Calculated properties

stibnite antimony trisulfide (Pnma), tantalum at an interstitial site by r2SCAN+rVV10 → d_NN(Ta–S) at q = +5 2.25 Å, d_NN(Ta–S) at q = +3 2.25 Å, d_NN(Ta–S) at q = +1 2.27 Å, d_NN(Ta–S) at q = -1 2.24 Å, d_NN(Ta–S) at q = -3 2.27 Å